Calculations on intermetallic Ba2Ag4Zn3Ga in #115 with DFT (r2SCAN) yield a B0 of 52 GPa.

With DFT (r2SCAN), we obtain for intermetallic Rh3IrPt4 in #139 a real part of the dielectric constant at a wavelength of 633 nm of -29 and an ε2 at 633 nm of 27.

With DFT (r2SCAN), we obtain for intermetallic ZrTiAl in #194 a formation energy from the elements of -0.4 eV atom⁻¹.

Calculations on B2 CsF with DFT (r2SCAN) yield a mean Bader effective charge QB of Cs of 0.88 e and a mean Bader effective charge QB of F of -0.88 e.

Calculations on Fe2Rh4ZnGa in P4/mmm with DFT (r2SCAN) yield a Vzz(Ga) of 0.04 ×10²¹ V/m², a Ga quadrupolar asymmetry parameter ηQ of 0.00, a Ga quadrupolar coupling constant CQ (absolute value) of 0.168 MHz and a highest nuclear quadrupole resonance frequency of gallium of 0.084 MHz.

With DFT (r2SCAN), we obtain for O4SeYb in #63 a volume of 14 Å³ per atom.

Calculations on C13H9IN2O6 in P-1 with hybrid DFT (HSE06) yield a theoretical E_gap of 3.1 eV.

With DFT (r2SCAN), we obtain for the yttrium iron carbide YFeC2 in #9 an yttrium 4d density of states at the Fermi energy per eV per yttrium atom of 0.074, an iron 3d density of states at the Fermi energy per eV per iron atom of 0.27 and a carbon 2p density of states at the Fermi energy per eV per carbon atom of 0.035.

Calculations on BaBiO2(NO3) in Cm with hybrid DFT (HSE06) yield a theoretical E_gap of 3.4 eV.

Calculations on NNiPSr in #129 with DFT (r2SCAN) yield a stiffness matrix element C11 of 199 GPa, a stiffness matrix element C12 of 75.3 GPa, a stiffness matrix element C13 of 70.2 GPa, a stiffness matrix element C33 of 239 GPa, a stiffness matrix element C44 of 64.6 GPa and a stiffness matrix element C66 of 65.1 GPa.

Calculations on the barium silver antimonide BaAg3Sb2 in #12 with r2SCAN+rVV10 yield a reflectivity for light of wavelength 450 nm of 47 %, a reflectivity for light of wavelength 550 nm of 45 %, a reflectivity for light of wavelength 633 nm of 42 % and a reflectivity for light of wavelength 650 nm of 42 %.

With DFT (r2SCAN), we obtain for intermetallic Sr2Pd4In3Ga in #115 a plasma frequency of 4.69 eV, a root-mean-square Fermi velocity of 6.47 ×10⁵ m/s, a resistivity–mean free path product (ρλ) of 15.2 ×10⁻¹⁶ Ω m², a lowest plasma frequency ωp of 3.24 eV, a largest principal plasma frequency of 5.27 eV and an electrical resistivity times electron mean free path (ρ·λ) for transport along the best axis of 12.0 ×10⁻¹⁶ Ω m².

Calculations on ClH2Li in #38 with r2SCAN + SOC yield a valence-band spin splitting of 2 meV and a spin splitting of the conduction band of 0.00 meV.

With r2SCAN+rVV10, we obtain for C10H11ClO2 in #2 a formation energy from the elements of -0.2 eV atom⁻¹.

Calculations on intermetallic CaCu2 in #191 with DFT (r2SCAN) yield a mean Bader effective charge QB of Ca of 1.38 e and a mean Bader effective charge QB of Cu of -0.69 e.

Calculations on the thallium plutonium titanium chloride TlPuTiCl6 in #15 with r2SCAN+U+rVV10 shifted to the HSE06 gap yield a long-wavelength refractive index of 1.93, a high-frequency dielectric constant ε∞ of 3.71, a refractive index at a wavelength of 589 nm of 1.58, a birefringence Δn at long wavelengths of 0.235, a birefringence Δn at 589 nm of 0.739 and a direct optical absorption onset E_onset at 1 μm⁻¹ of 1.66 eV.